First-principles data

| Compound | Space group | Case | Functional | Remark | Result |
|---|---|---|---|---|---|
| Zr2VN3 | P-6m2 | - | DFT-LDA | - | electronic DOS in a window of about ±0.2 eV centered on the Fermi energy 0.578 states/eV per atom |
| WNiAl3 | I4mm, No. 107 | - | PET-OMat-S (machine-learned potential) | - | average volume per atom 14 A^3/atom |
| LiBeP | P4/nmm, No. 129 | +0.5% biaxial strain in the (001) plane | GGA-PBE | - | static dielectric constant ε_0 16 |
| AsCl3 | R-3 | at 1 GPa | DFT-LDA | doubtful: it relaxed to a cell whose proportions differ from the given one's by over 8% | average volume per atom 23 A^3/atom |
| MoReTe4 | P-6m2, No. 187 | - | rev-vdW-DF2 | - | electronic DOS in a window of about ±0.2 eV centered on the Fermi energy 0.645 states/eV per atom |
| CsCl-type IrAl | - | - | DFT-LDA | - | bulk modulus B_0 263 GPa |
| HfSi3O8 | P2 | +1.5% biaxial strain in the (001) plane | GGA-PBE | doubtful | orientationally averaged effective hole mass (harmonic average) 2.201 m₀; total energy per atom referenced to zero strain 5.752 meV atom⁻¹ |
| HgZnSSe | P3m1, No. 156 | - | GGA-PBEsol | - | a-axis length 4.049 angstrom; lattice constant c 20.22 angstrom; theoretical density 6.543 g/cc; ⟨d_NN⟩ 2.458 angstrom; minimum first-shell coordination distance d_min of Se 2.443 angstrom; distance from Se to its farthest first-shell neighbor 2.628 angstrom |